[transition-state theory on optB88-vdW//r2SCAN+rVV10] Mo (110), bare, MoO2Cl2 adsorbed on a full inhibitor layer of C6H6 (bound by C6H6 → C6H5* + ½ H2; 2.6 per nm²), 1.54 nm² cell, gas at 10 Pa (remark: not checked against measurements; it binds more strongly between the inhibitors; with estimated vibrations): log₁₀ of the equilibrium fractional surface coverage of the undissociated molecule at 400 °C, reactions excluded = -3.9
[LAK with a full core hole on r2SCAN geometries] amorphous In-Ga-Zn-O (In:Ga:Zn = 1:1:4), O atom (neighbours Zn at 1.95 Å (which has 4 O), In at 2.11 Å (5 O), In at 2.18 Å (5 O), Zn at 2.21 Å (5 O); 2.82 Å from the defect) at an O vacancy (charge +2; the missing O was bonded to 1 In and 3 Zn; nearest metals Zn at 2.4 Å, Zn at 2.4 Å, Zn at 2.4 Å, In at 2.6 Å and Zn at 3.1 Å) (remark: such values missed their lab check; a learned potential made the glass; includes a lasting rearrangement of the glass): shift in the O K-edge absorption threshold with respect to the same atom without the defect = -0.60 eV, ΔE_centroid (O K-edge XAS, relative to the same atom without the defect) = 0.02 eV